Simulation summary

clean (100) surface of TiN, reaction Co(iPr-amd)2 → C16H33CoN4* + H* (by C-H scission, with the H going to the surface's N; Co(iPr-amd)2 = bis(N,N'-diisopropylacetamidinato)cobalt), in-plane cell area 1.78 nm² by r²SCAN+rVV10 (remark: this method missed its lab check on barriers; the adsorbed molecule has a nearly broken bond) => surface reaction barrier starting from the adsorbed state 1.36 eV
a-HfO2 (6.7 OH/nm²) bearing O-Ru(EtCp)* formed by O-H* + Ru(EtCp)(dmpd) → O-Ru(EtCp)* + Hdmpd, reaction Ru(EtCp)* + H2 → RuH* + EtCpH, in-plane cell area 1.19 nm² by HSE06-D3(BJ)//r²SCAN+rVV10 (remark: not checked against measurements; from a constrained structure, not a true saddle; one patch of a glass that a learned potential made; the reference surface relaxed to a lower form) => surface reaction barrier starting from the adsorbed state 0.79 eV, TS energy relative to separated reactants 0.56 eV
methylated amorphous SiO2 (a model of SiOCH), with 2.8 Si-CH3 and 1.4 OH per nm², carrying the product of O-H* + CoCp2 → O-Co(C5H5)* + CpH, reaction Co(C5H5)* + H2 → CoH(C5H5)* + H* (with that H on an atom that held the fragment), 1.45 nm² cell by r²SCAN+rVV10 (remark: not checked against measurements; a spin crossing wasn't calculated; one patch of a glass that a learned potential made; the precursor's own reaction is doubtful; the slab may have a lower form) => surface reaction barrier starting from the adsorbed state 0.86 eV, TS energy relative to separated reactants 0.53 eV